Cd2HgZn2S5 (space group R3m), Ag substituting for Zn (site 2 of 2), 1 in 8 by r²SCAN+D3(BJ) (remark: doubtful) -> net spin magnetization integrated over the cell 0.434 Bohr magnetons, largest local spin magnetic moment μ_spin 0.084 Bohr magnetons
Ni2GeSi (space group Pmc21), (010) surface, 5.7 Å film by DFT-PBEsol -> mean density of states in a window of roughly ±0.2 eV centred on EF 0.630 states/eV per atom
rhombohedral InSbSeTe2 (space group #160), atomically thin sheet, 2 layers by PBE+D3(BJ) -> average nearest-neighbor distance ⟨dNN⟩ 2.917 Å, out-of-plane distance between the outermost atoms 16.34 Å, mean interlayer distance 9.400 Å
monoclinic CaH4CdO4 (space group #10), atomically thin sheet, 2 layers by revPBE+D3(BJ) -> EA 1.55 eV
monoclinic Ru4PdNi3Si4 (space group #6), neutral ruthenium monovacancy (site 1 of 4), 24-atom cell by DFT-PBEsol -> mean density of states in a window of roughly ±0.4 eV centred on EF 0.701 states/eV per atom
chalcopyrite MgSiN2 (space group #122), (110) surface plane, 8.1 Å film by HSE06@PBE -> EA 2.38 eV
Ge5Si3 (space group P3m1), neutral Ge vacancy (site 1 of 5), 32-atom cell, Ge-rich by MS2 (remark: doubtful: it includes the strain energy of another functional's geometry) -> formation energy 2.75 eV
SiGe (space group R-3m), (11-20) surface, 5.9 Å film, hydrogen-capped by DFT (LDA) -> calculated Eg^dir 1.402 eV
rhombohedral TaNbC2 (space group #166), neutral niobium monovacancy, 28-atom cell by DFT-PBEsol -> mean density of states in a window of roughly ±0.4 eV centred on EF 0.277 states/eV per atom
trigonal AuCuSn2 (space group #164), (11-20) surface plane, 6.3 Å film by DFT-PBEsol -> work function φ 4.45 eV
hcp Hf (space group P63/mmc), (11-20) surface, 8.0 Å film by DFT-PBE (remark: doubtful) -> mean density of states in a window of roughly ±0.2 eV centred on EF 0.795 states/eV per atom
CuO (space group P42/mmc) by DFT-PBEsol -> mean density of states in a window of roughly ±0.2 eV centred on EF 0.548 states/eV per atom, ⟨vF⟩ 3.051 10⁵ m/s